Task: estimate the r2SCAN meta-GGA result for Cd2Hg2STe3 in P3m1 (+1% biaxial strain in the (0001) plane, other dimensions held).
Answer: average nearest-neighbour interatomic distance 2.748 angstrom, d_min(Hg–first shell) 2.721 angstrom and distance from Hg to its farthest first-shell neighbor 2.862 angstrom

Q: What does r2SCAN meta-GGA give for Fe7Ge in Fm-3m (on the lattice of Ni7Ge)?
A: The average nearest-neighbour interatomic distance is 2.482 angstrom and the mean bond length between the Fe site and its 12 nearest neighbours is 2.482 angstrom.

Q: What does r2SCAN meta-GGA give for Ag5RhPt2 in P3m1 (on the lattice of Fe5RhPt2)?
A: The average nearest-neighbour interatomic distance is 2.656 angstrom and the mean bond length between the Ag site and its 12 nearest neighbours is 2.670 angstrom.

Q: What does r2SCAN meta-GGA give for Ga6As3P2Sb in Cm (+3% uniaxial strain along [001], other dimensions held)?
A: The average nearest-neighbour interatomic distance is 2.446 angstrom, the d_min(As–first shell) is 2.388 angstrom and the distance from As to its farthest first-shell neighbor is 2.624 angstrom.

Task: estimate the r2SCAN meta-GGA result for Au1 Ca1 Ga1 Zn2 in I4mm, No. 107 (lattice fixed to that of SrAuZn2Ga).
Answer: average nearest-neighbour interatomic distance 2.716 angstrom and mean bond length between the Ca site and its 16 nearest neighbours 3.413 angstrom

Q: What does r2SCAN meta-GGA give for Ni1 Os1 Pt1 Rh1 in Pmmm, No. 47 (under biaxial strain of +3.6% in the (010) plane, other dimensions fixed)?
A: The average nearest-neighbour interatomic distance is 2.710 angstrom, the d_min(Ni–first shell) is 2.710 angstrom and the distance from Ni to its farthest first-shell neighbor is 2.767 angstrom.

Q: What does r2SCAN meta-GGA give for Cu2 O3 Sr1 in Cmmm, No. 65 (shear strain of +1.2% between the [001] and [010] directions)?
A: The average nearest-neighbour interatomic distance is 2.017 angstrom, the d_min(O–first shell) is 1.895 angstrom and the distance from O to its farthest first-shell neighbor is 1.967 angstrom.

Q: What does r2SCAN meta-GGA give for C1 Ga1 Mo2 in P-6m2, No. 187 (shear strain of +0.75% between the [1-100] and [11-20] directions)?
A: The average nearest-neighbour interatomic distance is 2.315 angstrom, the d_min(Mo–first shell) is 2.170 angstrom and the distance from Mo to its farthest first-shell neighbor is 2.172 angstrom.